{"formula": "Nb3Rh7(100) slab", "sg": "C2/m", "case": "20.6 Å slab", "xc": "OFR2", "remark": "doubtful: it includes the strain energy of another functional's geometry", "surface energy per unit area [J m⁻²]": 2.49}
{"formula": "high-pressure UO3(100) slab", "case": "7.8 Å slab", "xc": "hybrid DFT (HSE06)", "calculated Eg [eV]": 3.70, "expt.": "bulk UO3 (phase not stated): band gap 2.3 eV"}
{"formula": "IrGa2(10-10) slab", "sg": "P-62m", "case": "6.1 Å slab", "xc": "HISS", "workfunction [eV]": 4.94}
{"formula": "Sc6SbAs3S2", "sg": "P-1", "case": "neutral As on the Sc site (next to 3 As and 3 S), 36-atom supercell, elemental reference states", "xc": "r²SCAN+SOC", "remark": "doubtful: it includes the strain energy of another functional's geometry", "defect formation energy [eV]": 4.38}